Calculated properties

* interstitial Cl in amorphous InGaZnO4 (cooled at 3 K/ps), mean over sites: DD-PBE0 + transition-state theory with r2SCAN prefactors (remark: a learned potential made the glass; not checked against measurements; a lower hop is often missed; one hop doesn't show how mobile it is) log10 of the lowest-barrier hop's rate per second (charge -1, Cl moves to another place, at 100 °C) -2.9, log10 of the lowest-barrier hop's rate per second (charge -1, Cl moves to another place, at 250 °C) 1.5, log10 of the lowest-barrier hop's rate per second (charge -1, Cl moves to another place, at 400 °C) 4.0
* interstitial H in non-crystalline In-Ga oxide of metal ratio In:Ga = 1:1, mean over sites: HISS + transition-state theory with r2SCAN prefactors (remark: a learned potential made the glass; not checked against measurements; leaves out hops that are too fast for the theory, which lowers the mean) log10 of the lowest-barrier hop's rate per second (charge +1, the proton moves to another O, at 400 °C) 7.4